Simulation summary

Calculations on Sb at the S position in WSeS (space group P-6m2, No. 187) (1 of 8 replaced) with r2SCAN+rVV10 yield a lattice constant a of 3.267 Å, a lattice constant c of 12.87 Å, a mean distance from the doped site to its 3 nearest neighbours of 2.740 Å and a change in volume per atom of 2.162 %. With r2SCAN-L, we obtain for Ga substituting for Be in K2SrBe2F8 (space group R-3m) (1 in 8) a calculated widest gap near the Fermi level of 4.287 eV and a calculated gap between filled and empty levels of 1.270 eV. With GGA-PBEsol, we obtain for the (101) surface of Nb5Mo4Al (space group P4/mmm) (9.5 Å film) a density of states within about 0.2 eV of the Fermi level of 1.006 states/eV per atom. With rVV10, we obtain for V substituting for Nb in NbReS4 (space group P-1) (1 in 6) (remark: doubtful: the cells may differ in a second way, such as a distortion that only some of them made, so their differences needn't come from the stated change) a density of states within about 0.4 eV of the Fermi level of 0.376 states/eV per atom. With v2-sregTM, we obtain for the GdIr2Si2 (100) surface (space group I4/mmm, No. 139) (8.1 Å thin film) (remark: not the ground state) a work function of 4.36 eV. Calculations on the (100) surface of HfWSi (space group Pnma) (3.4 Å film) with PET-MAD-S 1.6 (machine-learned potential) yield a surface energy of 3.11 J/m². With rev-vdW-DF2, we obtain for Sn3GeS4Se2Te2 (space group Cm, No. 8) (remark: doubtful: the cell and its end members may not have kept one structure) an energy of mixing from Ge2S2SeTe and Sn2S2SeTe in the Pm structure of 3.672 meV/atom. With HSE, we obtain for Cs2HgF4 (space group I4/mmm, No. 139) a calculated widest gap near the Fermi level of 3.801 eV and a calculated gap between filled and empty levels of 3.801 eV. With HSE, we obtain for the BiAlO3 (001) surface (space group Pcca, No. 54) (14.7 Å thin film) an ionization potential of 6.17 eV. Calculations on Mn3FeC4 (space group Pmm2, No. 25) with GGA-PBEsol yield an energy of formation of 0.21 eV per atom. With GGA-PBEsol, we obtain for Ge substituting for C in Ta3Al2C (space group P4132) (1 in 4) a substitution energy of 3.18 eV. Calculations on the KSbF6 (001) surface (space group Fm-3m, No. 225) (13.6 Å thin film) with PBEsol+D3(BJ) yield an ionization potential of 9.28 eV. Calculations on In2FeRuGa2 (space group Amm2, No. 38) with PBEsol+DMFT yield a largest lasting moment of a d shell in the paramagnet of 0.976 μB, a largest instantaneous moment of a d shell of 1.939 μB and a mass enhancement of the quasiparticles of 2.079. With HSE, we obtain for the Nb2Mn3Al (10-10) surface (space group P63/mmc, No. 194) (8.3 Å thin film) a calculated band gap of 0.00 eV. With PET-MAD-S 1.6 (machine-learned potential), we obtain for Mg4Ag2Au4InHg (space group P2/m) a bulk modulus of 80 GPa. Calculations on the (10-10) surface of ZrTaCSn (space group P-3m1) (11.4 Å film) with HSE yield a density of states within about 0.2 eV of the Fermi level of 0.486 states/eV per atom. Calculations on Mo2W3Al (space group Cm, No. 8) with EAM (force field) yield a bulk modulus of 242 GPa. With HSE, we obtain for ZrIr2Cu (space group P4/mmm, No. 123) an elastic constant C33 of 337.3 GPa, an elastic constant C44 of 124.0 GPa and a Poisson's ratio (Hill average) of 0.301. Calculations on a freestanding sheet of W2Se3Te (space group P2/m, No. 10) (2 ML) with rVV10 yield an electron affinity of 3.62 eV. With SOGGA, we obtain for Cd2SnBr6 (space group C2/m, No. 12) (remark: doubtful: it includes the strain energy of another functional's geometry) an energy of formation of -0.94 eV per atom. Calculations on S at the Se position (site 1 of 4) in Zn3Ga2Se6 (space group R3, No. 146) (1 of 18 replaced) with r2SCAN+SOC (remark: doubtful: it includes the strain energy of another functional's geometry) yield a substitution energy of -0.27 eV. Calculations on LiLuSTe (space group P3m1, No. 156) with r²SCAN yield an energy of formation of -1.75 eV per atom. With GGA-PBEsol, we obtain for Si at the Ir position in A15 Nb3Ir (doped with 25% silicon) a density of states within about 0.4 eV of the Fermi level of 0.855 states/eV per atom. Calculations on the NaNpCO5 (100) surface (space group Pmn21, No. 31) (4.9 Å thin film) with LDA+U (remark: doubtful: it includes the strain energy of another functional's geometry) yield a surface energy of 0.96 J/m².